Computed values

Task: estimate the WC result for rock-salt TiN [Fm-3m] (+3.6% shear strain between [110] and [001]).
Answer: density of states N(E) averaged over approximately E_F ± 0.2 eV 0.406 states/eV per atom, average Fermi velocity 7.209 10⁵ m/s, E(ε) − E(0) 6.082 meV atom⁻¹ and shearing stress (τ) 5.903 GPa